| compound | symmetry | case | method | surface energy [J/m2] |
|---|---|---|---|---|
| orthorhombic AlB2P2As | Imm2, No. 44 | (010) surface plane, 3.4 Å film | PET-OMat-S+D3(BJ) (machine-learned potential) | 0.9 |
| Fe2CoPd | P4/mmm | (110) surface, 3.9 Å film | PBE | 1.9 |